First-principles data

Task: estimate the DFT (r2SCAN) result for a free-standing (0001) slab, 0.72 nm thick, of TaN (No. 187) (5 atomic layers thick, Ta-terminated top and bottom, top side covered with 6.7 ordered O adatoms per nm²) (remark: a slightly lower magnetic state may exist).
Answer: density of states at the Fermi energy per conductor atom 0.526 states/(eV atom)

Q: What does LDA on PBEsol geometries give for the amorphous phase of W80C20 (formed by rapid cooling of the melt) (remark: a learned potential made the glass)?
A: The total DOS per atom at the Fermi energy is 0.57 states/(eV atom).

Q: What does DFT (PBEsol) give for vacancies created by randomly removing Al atoms in Al2Ca (No. 227) (5.9 defects per 100 lattice sites, i.e. 9% of the Al sublattice)?
A: The g(EF), electronic density of states per atom at the Fermi level is 0.53 states/(eV atom).

Task: estimate the DFT (PBEsol) result for randomly located oxygen interstitial defects (O_i) in Ir (No. 225) (5.8 defects per 100 lattice sites).
Answer: g(EF), electronic density of states per atom at the Fermi level 0.93 states/(eV atom)

Q: What does DFT (r2SCAN) give for a free-standing wire, 1.27 nm across and running along [110], of Mo (No. 229) (36-atom repeat unit)?
A: The g(EF), electronic density of states per atom at the Fermi level is 0.936 states/(eV atom).

Task: estimate the DFT (PBEsol) result for randomly distributed Si_Ru substitutional defects in Ru (No. 194) (3.1 defects per 100 lattice sites).
Answer: g(EF), electronic density of states per atom at the Fermi level 0.79 states/(eV atom)

Q: What does LDA on PBEsol geometries give for randomly located hydrogen interstitial defects (H_i) in NiAl (No. 221) (11.8 defects per 100 lattice sites)?
A: The g(EF), electronic density of states per atom at the Fermi level is 0.31 states/(eV atom).

Q: What does RPBE on rescaled r2SCAN geometries give for a free-standing (111) slab, 1.38 nm thick, of Al (No. 225) (6 monolayers)?
A: The g(EF), electronic density of states per atom at the Fermi level is 0.450 states/(eV atom).

Task: estimate the DFT (PBEsol) result for the amorphous phase of Cu65N35 (formed by rapid cooling of the melt) (remark: some light atoms bonded to each other; partly a metal with trapped N2 molecules; its elements have begun to separate, so it may depend on the cell's size; not fully relaxed; a learned potential made the glass).
Answer: total DOS per atom at the Fermi energy 0.21 states/(eV atom)

Q: What does DFT (r2SCAN) give for a free-standing (110) slab, 1.24 nm thick, of CoSi (No. 198) (24 atomic layers thick, Si termination on both surfaces, each cut 0.58 Å above the underlying Co/Si plane) (remark: magnetic here, unlike the bulk, perhaps spuriously; functionals differ widely on its moments)?
A: The g(EF), electronic density of states per atom at the Fermi level is 0.292 states/(eV atom).

Q: What does DFT (PBEsol) give for randomly distributed B_Si substitutional defects in TiSi2 (No. 70) (6.2 defects per 100 lattice sites, i.e. 9% of the Si sublattice)?
A: The g(EF), electronic density of states per atom at the Fermi level is 0.42 states/(eV atom).

Q: What does DFT (r2SCAN) give for a free-standing (111) slab, 1.24 nm thick, of Cu (No. 225) (6 layers of atoms, upper face decorated with ordered nitrogen adatoms at an areal density of 9 nm⁻²) (remark: the adsorbed layer is unstable against desorbing as molecules)?
A: The density of states at the Fermi energy per conductor atom is 0.354 states/(eV atom).

Task: estimate the LDA on PBEsol geometries result for randomly placed Ru vacancies in Ru2Si (Pnma) (6.2 per 100 lattice sites, or 9% of the Ru sites).
Answer: g(EF), electronic density of states per atom at the Fermi level 0.82 states/(eV atom)

Task: estimate the DFT (r2SCAN) result for a free-standing (110) slab, 1.36 nm thick, of WSi2 (No. 139) (6 monolayers).
Answer: g(EF), electronic density of states per atom at the Fermi level 0.470 states/(eV atom)

Q: What does PBEsol + non-self-consistent spin-orbit coupling on rescaled r2SCAN geometries give for a free-standing 0.22 nm thick (110) film of W (Im-3m) (1 atomic layer)?
A: The g(EF), electronic density of states per atom at the Fermi level is 1.77 states/(eV atom).

Q: What does r2SCAN on PBEsol geometries give for the amorphous phase of Rh35Si65 (formed by rapid cooling of the melt) (remark: a learned potential made the glass)?
A: The total DOS per atom at the Fermi energy is 0.29 states/(eV atom).

Task: estimate the DFT (PBEsol) result for randomly located nitrogen interstitial defects (N_i) in Al3Sc (No. 221) (5.8 defects per 100 lattice sites).
Answer: g(EF), electronic density of states per atom at the Fermi level 0.35 states/(eV atom)

Task: estimate the PBEsol on rescaled r2SCAN geometries result for a free-standing (111) slab, 3.03 nm thick, of IrAl (No. 221) (35 atomic layers, symmetric Al termination).
Answer: g(EF), electronic density of states per atom at the Fermi level 0.188 states/(eV atom)

Q: What does LDA on PBEsol geometries give for vacancies created by randomly removing Ru atoms in RuSi (No. 221) (6.1 defects per 100 lattice sites, i.e. 12% of the Ru sublattice)?
A: The g(EF), electronic density of states per atom at the Fermi level is 0.24 states/(eV atom).

Q: What does RPBE on rescaled r2SCAN geometries give for a free-standing 0.71 nm thick (110) film of CuAl2 (I4/mcm) (7 atomic layers, both faces Al-terminated and cut 0.77 Å above the next Cu layer)?
A: The g(EF), electronic density of states per atom at the Fermi level is 0.428 states/(eV atom).

Task: estimate the PBEsol on rescaled r2SCAN geometries result for a free-standing (111) slab, 3.07 nm thick, of CoSi2 (No. 225) (slab of 30 atomic layers cleaved to leave Si 0.77 Å above the underlying Co plane on each face, upper face carrying an ordered array of 8.2 H adatoms per nm²).
Answer: density of states at the Fermi energy per conductor atom 0.373 states/(eV atom)

Task: estimate the RPBE on rescaled r2SCAN geometries result for a free-standing (112) slab, 1.74 nm thick, of TaP (No. 109) (16 atomic planes, top and bottom surfaces differ, upper one terminated by Ta) (remark: functionals differ widely on its moments).
Answer: g(EF), electronic density of states per atom at the Fermi level 0.388 states/(eV atom)

Q: What does DFT (PBEsol) give for randomly placed interstitial H atoms in RuAl (Pm-3m) (2.8 per 100 lattice sites)?
A: The g(EF), electronic density of states per atom at the Fermi level is 0.75 states/(eV atom).

Task: estimate the LDA on PBEsol geometries result for the amorphous phase of Al2Sc (formed by rapid cooling of the melt) (remark: a learned potential made the glass).
Answer: total DOS per atom at the Fermi energy 0.67 states/(eV atom) and energy above the Fd-3m crystal 0.206 eV/atom

Task: estimate the LDA on PBEsol geometries result for randomly placed interstitial B atoms in Rh (Fm-3m) (12.0 per 100 lattice sites).
Answer: g(EF), electronic density of states per atom at the Fermi level 1.4 states/(eV atom)

Q: What does LDA on PBEsol geometries give for randomly located hydrogen interstitial defects (H_i) in MoSi2 (No. 139) (12.2 defects per 100 lattice sites)?
A: The g(EF), electronic density of states per atom at the Fermi level is 0.24 states/(eV atom).

Task: estimate the DFT (PBEsol) result for randomly placed O atoms on C sites in WC (P-6m2) (11.8 per 100 lattice sites, or 24% of the C sites).
Answer: g(EF), electronic density of states per atom at the Fermi level 0.35 states/(eV atom)

Q: What does DFT (PBEsol) give for randomly placed Ni atoms on Al sites in Ni2Al3 (P-3m1) (12.0 per 100 lattice sites, or 20% of the Al sites)?
A: The g(EF), electronic density of states per atom at the Fermi level is 0.55 states/(eV atom).

Q: What does r2SCAN on rescaled PBEsol geometries give for a free-standing wire, 0.58 nm across and running along [0001], of Co (No. 194) (10-atom repeat unit) (remark: a lower magnetic state may have been missed; another spin state competes)?
A: The g(EF), electronic density of states per atom at the Fermi level is 0.569 states/(eV atom).

Q: What does r2SCAN on PBEsol geometries give for randomly distributed Pd_Si substitutional defects in PdSi (No. 62) (6.2 defects per 100 lattice sites, i.e. 12% of the Si sublattice) (remark: a cell changed shape, which a film might not allow)?
A: The g(EF), electronic density of states per atom at the Fermi level is 0.26 states/(eV atom).

Task: estimate the LDA on PBEsol geometries result for the amorphous phase of Al3Y (formed by rapid cooling of the melt) (remark: a learned potential made the glass).
Answer: total DOS per atom at the Fermi energy 0.50 states/(eV atom) and energy above the P63/mmc crystal 0.197 eV/atom

Q: What does RPBE on rescaled r2SCAN geometries give for a free-standing (100) slab, 0.73 nm thick, of PtAl (No. 198) (6 atomic layers, both surfaces Al/Pt-terminated and cleaved 0.92 Å above the next Al/Pt layer)?
A: The g(EF), electronic density of states per atom at the Fermi level is 0.366 states/(eV atom).